Formula  Space group  Method  Remark  Highest optical phonon frequency at Γ [cm-1]
NbTa₂Ge₄Si₂  No. 21  PET-OMat-S (machine-learned potential)  without LO-TO splitting  363
AlCuAg₂  No. 156  GGA-PBEsol  without LO-TO splitting  309
NiPtTi₂Ge₂  No. 160  MACE-MPA-0 (machine-learned potential)  without LO-TO splitting  252
Pb₅S₄Se  No. 166  GGA-PBE  without LO-TO splitting  224